Computed values

Formula; Space group; Case; Method; Remark; Result; experiment
CaSc4Pd5; -; (110)-oriented slab, thickness t ≈ 9 Å (ordered-cell indices); HSE12s; -; average DOS within approximately ±0.2 eV of the Fermi level 0.521 states/eV per atom; -
Pd3CuGa2; P4/mmm; (110) surface, 4.4 Å film; r2SCAN+SOC; -; average DOS within approximately ±0.2 eV of the Fermi level 0.417 states/eV per atom; -
Pd4Si; -; (101)-oriented slab, ~9 Å thick, outermost Pd replaced by Ag; HSEsol; -; average DOS within approximately ±0.2 eV of the Fermi level 0.264 states/eV per atom; -
CrRu2(100) surface; C2/m; 4.6 Å slab; r2SCAN+rVV10; -; average DOS within approximately ±0.2 eV of the Fermi level 1.173 states/eV per atom; -
TaNb2Mo3(110) surface; P4/mmm; 9.0 Å slab; v2-sregTM; -; average DOS within approximately ±0.2 eV of the Fermi level 0.902 states/eV per atom; -
BaPd2Ga(11-20) surface; R-3m; 13.1 Å slab; SOGGA; -; average DOS within approximately ±0.2 eV of the Fermi level 0.559 states/eV per atom; -
Be2Hf(11-20) surface; P6/mmm; 3.8 Å slab; MS0; -; average DOS within approximately ±0.2 eV of the Fermi level 0.997 states/eV per atom; -
corundum-type V2O3; R-3c; -; PBEsol+SOC; -; "average DOS within approximately ±0.2 eV of the Fermi level 0.670 states/eV per atom; largest local magnetic moment (spin contribution) 1.142 μ_B; magnitude of the largest atomic orbital magnetic moment 0.019 μ_B"; ordered moment = 1.2 μB (for V)
Hf2TiIrO8(010) surface; Cmm2; 10.1 Å slab; GGA-PBEsol; -; "average DOS within approximately ±0.2 eV of the Fermi level 0.295 states/eV per atom; spin polarisation in the vicinity of the Fermi level -68.65 %; largest local magnetic moment (spin contribution) 0.618 μ_B"; -
Rh2ZnGe(110) surface; P4/mmm; 8.5 Å slab; BEEF-vdW; doubtful; average DOS within approximately ±0.2 eV of the Fermi level 0.425 states/eV per atom; -
ordered Ga1.5Al0.5NP; R3m; -; vdW-DF3-opt2; -; average DOS within approximately ±0.2 eV of the Fermi level 0.079 states/eV per atom; -
TiIr4Al5(110) surface; P4/mmm; 4.2 Å slab; HSE; -; average DOS within approximately ±0.2 eV of the Fermi level 0.462 states/eV per atom; -
SrLa4Ag5(110) surface; P4/mmm; 5.3 Å slab; HSE; -; average DOS within approximately ±0.2 eV of the Fermi level 0.930 states/eV per atom; -
Co2Ni3(001) surface; I4/mmm; 17.5 Å slab; r2SCAN+rVV10; -; "average DOS within approximately ±0.2 eV of the Fermi level 0.863 states/eV per atom; spin polarisation in the vicinity of the Fermi level -64.85 %; largest local magnetic moment (spin contribution) 2.006 μ_B"; -
SrPd2Al(010) surface; Pmmn; 6.9 Å slab; mBEEF; doubtful; average DOS within approximately ±0.2 eV of the Fermi level 0.358 states/eV per atom; -
Hf2PSe2; R-3m; 2D sheet, layer count 2; r²SCAN; -; average DOS within approximately ±0.2 eV of the Fermi level 0.295 states/eV per atom; -
La2PdAl6(10-10) surface; P-3m1; 21.0 Å slab; TASK; -; average DOS within approximately ±0.2 eV of the Fermi level 0.490 states/eV per atom; -
La5YAg4; P4/mmm; (101) surface, 11.0 Å film; HISS; -; average DOS within approximately ±0.2 eV of the Fermi level 0.773 states/eV per atom; -
MgScZr2; -; (110)-oriented slab, ~9 Å thick, outermost Mg replaced by Cd; v2-sregTM; -; average DOS within approximately ±0.2 eV of the Fermi level 1.377 states/eV per atom; -
SrMgAg5; -; (100)-oriented slab, ~7 Å thick, outermost Ag replaced by Au; BLYP; doubtful; average DOS within approximately ±0.2 eV of the Fermi level 0.377 states/eV per atom; -
SrCuMnGe2(100) surface; I-4m2; 6.3 Å slab; GGA-PBEsol; -; "average DOS within approximately ±0.2 eV of the Fermi level 0.606 states/eV per atom; largest local magnetic moment (spin contribution) 3.317 μ_B"; -
SrNi2Si2N; I4/mmm; (100) surface, 7.6 Å film; vdW-DF2; -; average DOS within approximately ±0.2 eV of the Fermi level 0.415 states/eV per atom; -
CoPt2Cu(110) surface; P4/mmm; 7.6 Å slab; r²SCAN; -; "average DOS within approximately ±0.2 eV of the Fermi level 0.716 states/eV per atom; spin polarisation in the vicinity of the Fermi level -34.32 %; largest local magnetic moment (spin contribution) 2.292 μ_B"; -
Ca2Pt2In(100) surface; C2/c; 4.8 Å slab; GGA-PBEsol; -; average DOS within approximately ±0.2 eV of the Fermi level 0.517 states/eV per atom; -
CuBi; Pmma; 2D sheet, layer count 2; r2SCAN+D3(BJ); doubtful; average DOS within approximately ±0.2 eV of the Fermi level 0.251 states/eV per atom; -
Sc4WRu5(110) surface; P4/mmm; 4.4 Å slab; HISS; doubtful; average DOS within approximately ±0.2 eV of the Fermi level 0.440 states/eV per atom; -
MnAl2(010) surface; Fddd; 3.9 Å slab; r²SCAN; -; "average DOS within approximately ±0.2 eV of the Fermi level 0.578 states/eV per atom; spin polarisation in the vicinity of the Fermi level -26.96 %; largest local magnetic moment (spin contribution) 3.864 μ_B"; -
YNi2Zn; Pmma; (001) surface, 13.0 Å film; HSE; -; average DOS within approximately ±0.2 eV of the Fermi level 0.430 states/eV per atom; -
CoPdP; P4/nmm; -; HSE; -; average DOS within approximately ±0.2 eV of the Fermi level 0.171 states/eV per atom; -
TiHg; P4/mmm; -; GGA-PBEsol; -; "average DOS within approximately ±0.2 eV of the Fermi level 1.102 states/eV per atom; average Fermi velocity 3.432 10⁵ m/s; spin polarisation in the vicinity of the Fermi level -19.35 %; largest local magnetic moment (spin contribution) 0.573 μ_B"; -
Y5InTe4; I4/m; -; HSE; -; average DOS within approximately ±0.2 eV of the Fermi level 0.340 states/eV per atom; -
YFe2BSi(100) surface; I4mm; 7.4 Å slab; r²SCAN; -; "average DOS within approximately ±0.2 eV of the Fermi level 0.376 states/eV per atom; spin polarisation in the vicinity of the Fermi level 43.94 %; largest local magnetic moment (spin contribution) 2.605 μ_B"; -